Task: estimate the HSE06 on r2SCAN geometries result for an O atom (bonded to 2 In and 1 Ga; to 3 In and 1 Ga without the defect; 2.63 Å from the defect) at an O vacancy holding one H (charge +1; as H on metal; the missing O was bonded to 1 In, 2 Ga and 1 Zn; nearest metals Ga at 1.8 Å, Zn at 2.1 Å, In at 2.3 Å, Ga at 2.3 Å and Ga at 3.4 Å) in amorphous InGaZnO4 (remark: such values missed their lab check; a learned potential made the glass; the sign means little, as η is near 1).
Answer: C_Q (e²qQ/h) of ¹⁷O 5.08 MHz

Task: estimate the LAK on r2SCAN geometries result for an O atom (bonded to 1 In, 1 Ga and 2 Zn at 1.85 to 2.21 Å) in a-InGaZnO (In:Ga:Zn = 2:2:1) (quenched sample no. 3, free of defects) (remark: such values missed their lab check; a learned potential made the glass).
Answer: C_Q (e²qQ/h) of ¹⁷O -1.96 MHz